First-principles data

DFT-HSE06 predicts that Hf3TaO (Pm-3m) (+3% uniaxial strain along [110]) has a volume of 17.8 Å³/atom.
DFT-PBEsol gives Cu2Hg2Ga2TeS5 (P1, #1) a volume of 21.8 Å³/atom.
PET-OMAD-S (machine-learned potential) predicts that SrCaLi2Sn2 (P-3m1, #164) has a volume of 26.0 Å³/atom.
PET-OMat-S+D3(BJ) (machine-learned potential) gives CsSnSb (R3m, #160) a volume of 41.0 Å³/atom.
r2SCAN+SOC gives MgHfCu4Zn2 (P4/mmm, #123) a volume of 14.0 Å³/atom.
MACE-MPA-0 (machine-learned potential) predicts that Sc2Pd2Zn (C2/m, #12) has a volume of 18.5 Å³/atom.
rMS-RPBEl predicts that CdHgBi2As2 (Pm, #6) has a volume of 27.0 Å³/atom.
mBEEF gives SnGe7Si4 (P3m1) (remark: doubtful: the cell isn't fully relaxed) a volume of 22.7 Å³/atom.